Computed values

Within DFT-PBE, a (100)-oriented surface of khatyrkite (Al2Cu) (12.2 Å film) is found to have a N(E) within ~0.2 eV of EF of 0.414 states/eV per atom. Within DFT-PBE, the (001) surface of Co2P in Pnma (9.8 Å film) is found to have a N(E) within ~0.2 eV of EF of 1.256 states/eV per atom.